Calculated properties

According to r²SCAN, Sc2SnS4 in Cmcm, no. 63 has an elastic constant (C44) of 23.7 GPa, an elastic constant (C55) of 32.9 GPa and an elastic constant (C66) of 43.0 GPa.
At the r²SCAN level, Pd3Pt3Ag2 in C2/m, no. 12 shows a mean Bader basin volume (Pd) of 14.9 Å³, a mean Bader basin volume (Pt) of 17.0 Å³ and a mean Bader basin volume (Ag) of 14.5 Å³.
According to HSE, Rb2NaOBr in P4/mmm, no. 123 has a theoretical band gap of 2.24 eV.
According to r²SCAN, ZrPd12Bi3 in P4/mmm has a states at the Fermi level of 0.71 per eV per atom.
According to r2SCAN+rVV10, Cs2MnTe2 in Ibam, no. 72 has an elastic constant (C44) of 0.5 GPa, an elastic constant (C55) of 6.4 GPa and an elastic constant (C66) of 2.5 GPa.
According to r²SCAN, CaLa3Cu4 in P4/mmm, no. 123 has an electrons per atom (filled shells, La 5d) of 2.5, a band centre from the Fermi level (filled shells, La 5d) of -1.87 eV, an electrons per atom (filled shells, La 4f) of 0.2, a band centre from the Fermi level (filled shells, La 4f) of -1.50 eV, an electrons per atom (filled shells, Cu 3d) of 9.7 and a band centre from the Fermi level (filled shells, Cu 3d) of -2.99 eV.
According to r2SCAN+rVV10, Cs4Ag2AsP in Amm2 has a volume of 34.7 Å³/atom.
At the r²SCAN level, La2Au17 in R-3m, no. 166 shows a states at Fermi level with spin-orbit coupling of 0.41 per eV per atom.